Computed values

compound & symmetry & system & functional & remark & result \\
\hline
Ru3Co2Ni & P3m1 & (11-20) surface, 5.3 Å film & DFT-LDA & - & total magnetic moment per atom 0.68 μ_B/atom \\
Y3Zn2Ga & - & (110) film, about 8 Å thick, with In for the outermost Ga & DFT-LDA & - & computed band-gap energy 0.00 eV \\
V$_{3}$Ni$_{5}$ & Pbam, orthorhombic & - & DFT-LDA & - & mean density of states in a window of roughly ±0.4 eV centred on E$_{F}$ 1.065 states/eV per atom \\
V$_{3}$Cr & P4/mmm, tetragonal & - & AM05 & - & mean density of states in a window of roughly ±0.4 eV centred on E$_{F}$ 1.343 states/eV per atom \\
Ag$_{4}$Sn$_{2}$Se$_{5}$ & R-3m, rhombohedral & - & BLYP & doubtful: it includes the strain energy of another functional's geometry & formation energy per atom -0.13 eV atom⁻¹ \\
zirconium monosulfide & P4/nmm, tetragonal & phosphorus-on-sulfur substitution (P$_{S}$), 1 out of 16 & vdW-DF-cx & - & mean density of states in a window of roughly ±0.4 eV centred on E$_{F}$ 0.600 states/eV per atom \\
SrRhZn & - & (100) film, about 9 Å thick (on the ordered crystal's own axes), with Ru for the outermost Rh & GGA-PBEsol & - & total magnetic moment per atom 0.10 μ_B/atom \\
In$_{5}$N$_{4}$P & R3m, rhombohedral & - & PET-OMAD-S (machine-learned potential) & - & incompressibility 109 GPa \\